DFT results

r2SCAN predicts that the (10-10) rhombohedral In3La4 surface (R-3) (8.4 Å thick film) has an avg. NN distance r_NN of 3.263 angstrom, a vertical distance between the film's topmost and bottommost nuclei of 7.710 angstrom and a minimum atomic pair distance r_min of 3.081 angstrom. PBEsol predicts that a film, in (11-20) orientation, of InZr2N (roughly 10 angstroms thick, using the ordered phase's crystallographic axes, outermost indium atoms replaced by aluminum) has an avg. NN distance r_NN of 2.381 angstrom, a vertical distance between the top and bottom atoms of 7.989 angstrom and a nearest-neighbour separation between a substitutional atom and the host film of 2.955 angstrom. HSE06 gives the (110) thortveitite-type manganese(II) diarsenate surface (10.4 Å thick film) (remark: not the ground state) an avg. NN distance r_NN of 1.757 angstrom, a vertical distance between the film's topmost and bottommost nuclei of 9.605 angstrom and a minimum atomic pair distance r_min of 1.661 angstrom. r2SCAN predicts that the (100) orthorhombic In2Co surface (Fddd) (5.2 Å thick film) has an avg. NN distance r_NN of 2.549 angstrom, a vertical distance between the film's topmost and bottommost nuclei of 3.907 angstrom and a minimum atomic pair distance r_min of 2.396 angstrom. PBEsol predicts that the (11-20) rhombohedral Ge2Te3 surface (R-3m) (8.1 Å thick film) has an avg. NN distance r_NN of 2.648 angstrom, a vertical distance between the film's topmost and bottommost nuclei of 7.001 angstrom and a minimum atomic pair distance r_min of 2.591 angstrom. r2SCAN predicts that the (110) cubic AgPdYMg surface (F-43m) (21.6 Å thick film) has an avg. NN distance r_NN of 2.871 angstrom, a vertical distance between the film's topmost and bottommost nuclei of 19.58 angstrom and a minimum atomic pair distance r_min of 2.750 angstrom. PBEsol gives the (111) cubic zirconium trialuminide surface (9.4 Å thick film) an avg. NN distance r_NN of 2.816 angstrom, a vertical distance between the film's topmost and bottommost nuclei of 7.429 angstrom and a minimum atomic pair distance r_min of 2.772 angstrom. HSE06 predicts that the (010) orthorhombic Mg2CaS3 surface (Immm) (8.1 Å thick film) has an avg. NN distance r_NN of 2.611 angstrom, a vertical distance between the film's topmost and bottommost nuclei of 5.600 angstrom and a minimum atomic pair distance r_min of 2.537 angstrom.